At the SG4 level, the (110) surface of TaIrGe (F-43m) (12.6 Å film) shows a work function of 4.39 eV.
According to DFT (LDA), O incorporated on the S sublattice in CuAu-ordered CuAlS<sub>2</sub> (1 in 32) (remark: doubtful: it includes the strain energy of another functional's geometry) has a substitution energy of -1.87 eV.
According to DFT-r2SCAN, a sheet of CaThI6 (C2/m) (3 layers) has an electron affinity of 3.58 eV.
At the HISS level, the WMn<sub>2</sub>Si(110) surface (Fm-3m) (10.1 Å film) (remark: doubtful: it includes the strain energy of another functional's geometry) shows a surface energy of 2.01 J/m2.
At the DD-r2SCANH level, In incorporated on the Si sublattice (site 6 of 8) in GeSi<sub>11</sub> (Fmm2) (1 in 33) (remark: doubtful: the cell may not be fully relaxed) shows a calculated widest gap near the Fermi level of 0.483 eV.
According to r2SCAN+SOC, the BaPt<sub>2</sub>Al<sub>2</sub>(100) surface (P4/nmm) (6.6 Å film) has a surface energy of 0.88 J/m2.
According to DFT (LDA), the Rh<sub>4</sub>Zn<sub>3</sub>Sb(100) surface (I4/mmm) (4.3 Å film) (remark: doubtful: it includes the strain energy of another functional's geometry) has a surface energy of 2.10 J/m2.
At the SevenNet-0 (machine-learned potential) level, BaIrPtS<sub>2</sub>O<sub>4</sub> (C2) shows a bulk modulus of 63 GPa.
According to r2SCAN+SOC, neutral interstitial C in Ti<sub>3</sub>W<sub>5</sub> (C2/m) (24-atom cell) has a density of states within about 0.4 eV of the Fermi level of 0.794 states/eV per atom.
According to MACE-MPA-0 (machine-learned potential), CoNiCu2 (P2/m) has a bulk modulus of 170 GPa.
At the SOGGA11 level, Fe incorporated on the Ni sublattice in Pd<sub>6</sub>NiCu (P4/mmm) (1 in 4) shows a density of states within about 0.4 eV of the Fermi level of 1.340 states/eV per atom, a spin polarisation near the Fermi level of -22.61 %, a net spin moment of the cell of 8.295 μB and a largest spin moment on one atom of 3.243 μB.
According to MS0, the ZrCoGe(100) surface (P4/nmm) (7.6 Å film) has a work function of 3.83 eV.